TaNbB$_{4}$ (Cmmm); PET-OMat-S (machine-learned potential); transverse acoustic velocity v$_{T}$ in polycrystalline form: 4.665 km/s; Debye characteristic temperature from elastic data: 730.1 K
Zr6GeBi2 (P-62c); MACE-MPA-0 (machine-learned potential); transverse acoustic velocity v$_{T}$ in polycrystalline form: 2.460 km/s; Debye characteristic temperature from elastic data: 289.1 K
CaCd2S3 (C2/m); r2SCAN meta-GGA; transverse acoustic velocity v$_{T}$ in polycrystalline form: 2.722 km/s; Debye characteristic temperature from elastic data: 326.8 K
Sc$_{4}$TaNbCo$_{6}$ (I4/mmm); DFT (PBEsol); transverse acoustic velocity v$_{T}$ in polycrystalline form: 2.732 km/s; Debye characteristic temperature from elastic data: 373.3 K
Si$_{4}$CSn$_{2}$Ge (P1); PET-OMAD-S (machine-learned potential) (remark: doubtful: it relaxed to a cell whose proportions differ from the given one's by over 8%); transverse acoustic velocity v$_{T}$ in polycrystalline form: 2.140 km/s; Debye characteristic temperature from elastic data: 265.9 K
TaPt$_{6}$Pb (Cmmm), Cmmm order; PET-OMat-S (machine-learned potential); transverse acoustic velocity v$_{T}$ in polycrystalline form: 1.698 km/s; Debye characteristic temperature from elastic data: 222.5 K
Cs4MgCdSi2 (C2/m); r2SCAN meta-GGA; transverse acoustic velocity v$_{T}$ in polycrystalline form: 1.229 km/s; Debye characteristic temperature from elastic data: 118.3 K
As$_{2}$InSe$_{4}$Cl (C2/m); DFT (PBEsol); transverse acoustic velocity v$_{T}$ in polycrystalline form: 1.820 km/s; Debye characteristic temperature from elastic data: 209.1 K
VWMoMn (P-43m); MACE-MPA-0 (machine-learned potential); transverse acoustic velocity v$_{T}$ in polycrystalline form: 2.945 km/s; Debye characteristic temperature from elastic data: 406.0 K
Pb$_{3}$CdSnTe$_{5}$ (R$\bar{3}$m), R3m order with 14% unlike pairs; PET-MAD-S 1.6 (machine-learned potential); transverse acoustic velocity v$_{T}$ in polycrystalline form: 1.381 km/s; Debye characteristic temperature from elastic data: 143.7 K
AlMoIrRh (Pmmm); DFT (PBEsol); transverse acoustic velocity v$_{T}$ in polycrystalline form: 2.253 km/s; Debye characteristic temperature from elastic data: 312.8 K
Ti3TaAl2N2 (P-6m2); PET-OMat-S (machine-learned potential); transverse acoustic velocity v$_{T}$ in polycrystalline form: 4.130 km/s; Debye characteristic temperature from elastic data: 571.6 K